Simulation summary

* clean Co(0001), surface Co atom (bonded to 9 Co, and to C of the adsorbate; 0.1 Å above the adsorbate-free surface's top heavy atom; one of 2 alike) beside the adsorbed product of the step OMe* → O* + CH3* (earlier: OMe is adsorbed alone), coverage 1.19 per nm²: r2SCAN+rVV10 (remark: the product may have lower forms) shortest bond length Co-Co 2.41 Å, longest bond length Co-Co 2.50 Å, bond length Co-C (to the adsorbate) 2.14 Å